MnGa3(100) in No. 136 (6.2 Å film) was studied in PBEsol (remark: doubtful), where its work function equals 4.1 eV.
Within PBEsol, Mn4AlC2As(11-20) in No. 187 (4.4 Å film) is found to have a work function of 4.6 eV.